Simulation summary

orthorhombic BaAcAgS3 (#63) by r²SCAN+rVV10 (remark: has imaginary modes) => frequency of the most unstable phonon mode -27 1/cm, maximum phonon wavenumber 272 1/cm
ε-Ag2V4O11, holes by r²SCAN + spin-orbit coupling (remark: The undoped crystal's own electrons and holes change the coefficient by 10 μV/K or more up to 10¹⁸ per cm³ at 600 K and up to 10²⁰ at 900 K, and the second set's often at heavier doping and lower temperature too. Those values, of which some even have their sign reversed, hang on the gap, and on giving electrons and holes the same relaxation time. r2SCAN usually makes a gap too narrow. HSE06 gives these bands a gap of 1.87 eV) => peak thermoelectric power factor per relaxation time at room temperature 11 ×10¹⁰ W/(m K² s), peak thermoelectric power factor per relaxation time at 600 K 13 ×10¹⁰ W/(m K² s), peak thermoelectric power factor per relaxation time at 900 K 13 ×10¹⁰ W/(m K² s)
KGd(CO3)F2 (Fddd) by r2SCAN => maximum phonon wavenumber 1528 1/cm, highest Γ-point LO phonon wavenumber 1528 1/cm
Y2SeS2 (Immm), electrons by r²SCAN + spin-orbit coupling => S (300 K, doping 1e+18 cm⁻³) -429 uV/K, S (300 K, doping 1e+19 cm⁻³) -237 uV/K, S (300 K, doping 1e+20 cm⁻³) -87 uV/K, S (300 K, doping 1e+21 cm⁻³) -41 uV/K